Q: What does GGA-PBEsol give for Ge6Si5C5 (Cm, no. 8) (P = 6 GPa)?
A: The mean density of states in a window of roughly ±0.4 eV centred on EF is 0.220 states/eV per atom.